bixbyite In2O3 in Ia-3, C on O's site next to Ti on In's site, charge +2, spin 1/2, on the In site with 6 O at a mean 2.19 Å, about C1 symmetry, nucleus: In with 5 O at 2.09 to 2.18 Å, 3.5 Å from the atom with the most spin by HSE06 hybrid DFT -> quadrupolar coupling constant CQ of ¹¹⁵In 313 MHz, asymmetry parameter η 0.23, net spin within the atom's Voronoi cell 0.004 electrons, site-projected net spin of s character (PAW sphere) 0.001 electrons, p-orbital spin population in the atom's PAW sphere 0.002 electrons, d-projected spin magnetization within the atom's PAW sphere 0.001 electrons